Ga3Al2N3As2 (Cm)
functional: r²SCAN
mass per unit volume: 5.079 g cm⁻³
mean nearest-neighbour distance: 2.042 angstrom
cell length a: 18.05 angstrom
lattice constant b: 3.482 angstrom
lattice constant c: 4.906 angstrom
angle between the a and c axes of the conventional cell: 105.1 deg

FePd2Rh (I-4m2)
functional: PBEsol
mass per unit volume: 11.28 g cm⁻³
mean nearest-neighbour distance: 2.677 angstrom
cell length a: 3.818 angstrom
lattice constant c: 7.506 angstrom
average of the 12 shortest interatomic distances from the Pd site: 2.685 angstrom

Ba3TiAl2O9 (P-3m1)
functional: r²SCAN
mass per unit volume: 5.944 g cm⁻³
mean nearest-neighbour distance: 2.127 angstrom
cell length a: 5.572 angstrom
lattice constant c: 6.834 angstrom
average of the 12 shortest interatomic distances from the Ba site: 2.787 angstrom

InB3N3P (Imm2, #44)
functional: rev-vdW-DF2
mass per unit volume: 3.402 g cm⁻³
mean nearest-neighbour distance: 1.578 angstrom
cell length a: 2.562 angstrom
lattice constant b: 10.01 angstrom
lattice constant c: 8.386 angstrom
mean first-shell distance at the In site: 2.193 angstrom

RbLi2CrO4 (I-42m, #121), (101)-layered antiferromagnetic order
functional: PBEsol
mass per unit volume: 3.440 g cm⁻³
mean nearest-neighbour distance: 1.927 angstrom

Ti3TaNb2GeSi2 (Cm, #8)
functional: r²SCAN
mass per unit volume: 7.375 g cm⁻³
mean nearest-neighbour distance: 2.588 angstrom
cell length a: 13.67 angstrom
lattice constant b: 7.106 angstrom
lattice constant c: 6.842 angstrom
angle between the a and c axes of the conventional cell: 120.0 deg

K3CuS2 (I41/amd, #141)
functional: r²SCAN
mass per unit volume: 2.370 g cm⁻³
mean nearest-neighbour distance: 2.677 angstrom
cell length a: 9.339 angstrom
lattice constant c: 15.74 angstrom
mean first-shell distance at the K site: 3.251 angstrom

Pb2HgSnS4 (R-3m, #166)
functional: HSE06
mass per unit volume: 7.294 g cm⁻³
mean nearest-neighbour distance: 2.878 angstrom
cell length a: 4.125 angstrom
lattice constant c: 39.95 angstrom
average of the 6 shortest interatomic distances from the Hg site: 2.802 angstrom

Cr2OTeI2 (Pmmn, #59), external pressure of 1 GPa
functional: rVV10
mass per unit volume: 5.928 g cm⁻³
mean nearest-neighbour distance: 2.522 angstrom
average of the 2 shortest interatomic distances from the I site: 3.258 angstrom

cubic perovskite SrNbO3 (Pm-3m), +1% biaxial strain in the (001) plane
functional: r²SCAN
mass per unit volume: 5.682 g cm⁻³
mean nearest-neighbour distance: 2.191 angstrom
shortest O–neighbor distance in the first coordination shell: 2.007 angstrom
maximum first-shell bond length around oxygen: 2.040 angstrom
ε_⊥ (normal to the (001) plane): -0.617 %

Ga2Si2Se7 (C2/m, #12)
functional: r²SCAN
mass per unit volume: 4.399 g cm⁻³
mean nearest-neighbour distance: 2.323 angstrom
cell length a: 10.07 angstrom
lattice constant b: 9.996 angstrom
lattice constant c: 6.498 angstrom
angle between the a and c axes of the conventional cell: 120.2 deg

ZnZrO3 (Pnma)
functional: PBEsol
mass per unit volume: 5.990 g cm⁻³
mean nearest-neighbour distance: 2.018 angstrom
cell length a: 5.387 angstrom
lattice constant b: 7.904 angstrom
lattice constant c: 5.328 angstrom
average of the 8 shortest interatomic distances from the Zn site: 2.426 angstrom

NbRuSi (Pnma, #62)
functional: r²SCAN
mass per unit volume: 8.333 g cm⁻³
mean nearest-neighbour distance: 2.499 angstrom
cell length a: 6.347 angstrom
lattice constant b: 3.842 angstrom
lattice constant c: 7.259 angstrom
average of the 16 shortest interatomic distances from the Nb site: 2.993 angstrom

FePtPd3Mn3 (Pmm2)
functional: r²SCAN
remark: not the ground state
mass per unit volume: 10.35 g cm⁻³
mean nearest-neighbour distance: 2.678 angstrom
cell length a: 3.758 angstrom
lattice constant b: 3.958 angstrom
lattice constant c: 7.933 angstrom
average of the 12 shortest interatomic distances from the Mn site: 2.762 angstrom

SrPtGe2 (R-3m, #166)
functional: r²SCAN
mass per unit volume: 8.124 g cm⁻³
mean nearest-neighbour distance: 2.721 angstrom
cell length a: 4.232 angstrom
lattice constant c: 16.92 angstrom
average of the 6 shortest interatomic distances from the Sr site: 3.166 angstrom

BaTiTe3 (P3m1, #156)
functional: PBEsol
mass per unit volume: 5.828 g cm⁻³
mean nearest-neighbour distance: 2.930 angstrom
cell length a: 4.847 angstrom
lattice constant c: 7.954 angstrom
mean first-shell distance at the Te site: 3.113 angstrom

HfMo5 (Cmmm, #65)
functional: r²SCAN
mass per unit volume: 11.15 g cm⁻³
mean nearest-neighbour distance: 2.736 angstrom
cell length a: 4.502 angstrom
lattice constant b: 9.657 angstrom
lattice constant c: 4.509 angstrom
average of the 8 shortest interatomic distances from the Hf site: 2.798 angstrom

HfMoNiGa5 (Pmm2, #25)
functional: r²SCAN
mass per unit volume: 9.263 g cm⁻³
mean nearest-neighbour distance: 2.600 angstrom
cell length a: 3.681 angstrom
lattice constant b: 3.759 angstrom
lattice constant c: 8.831 angstrom
average of the 12 shortest interatomic distances from the Hf site: 2.862 angstrom

Cd2Mg2SeTe3 (P3m1, #156)
functional: r²SCAN
mass per unit volume: 4.674 g cm⁻³
mean nearest-neighbour distance: 2.747 angstrom
cell length a: 4.519 angstrom
lattice constant c: 14.77 angstrom
average of the 4 shortest interatomic distances from the Mg site: 2.746 angstrom

CaCoNiSi2 (Imma, #74)
functional: r²SCAN
mass per unit volume: 4.769 g cm⁻³
mean nearest-neighbour distance: 2.414 angstrom
cell length a: 5.518 angstrom
lattice constant b: 19.69 angstrom
lattice constant c: 5.483 angstrom

YAuOTe (Cmme, #67)
functional: HSE06
mass per unit volume: 8.543 g cm⁻³
mean nearest-neighbour distance: 2.473 angstrom
cell length a: 5.690 angstrom
lattice constant b: 5.714 angstrom
lattice constant c: 10.27 angstrom
average of the 2 shortest interatomic distances from the Te site: 2.674 angstrom

KAg3HfTe4 (P-43m)
functional: PBEsol
mass per unit volume: 5.745 g cm⁻³
mean nearest-neighbour distance: 2.789 angstrom
cell length a: 6.723 angstrom
average of the 4 shortest interatomic distances from the K site: 3.137 angstrom

PdRh3Ni4As2P2 (P1)
functional: r²SCAN
mass per unit volume: 9.400 g cm⁻³
mean nearest-neighbour distance: 2.285 angstrom
cell length a: 6.975 angstrom
lattice constant b: 6.977 angstrom
lattice constant c: 7.123 angstrom

ordered Hf0.5Ti2.5Sn2 (P4/m, #83)
functional: r²SCAN
mass per unit volume: 7.492 g cm⁻³
mean nearest-neighbour distance: 2.773 angstrom
cell length a: 7.390 angstrom
lattice constant c: 3.623 angstrom
average of the 9 shortest interatomic distances from the Sn site: 2.850 angstrom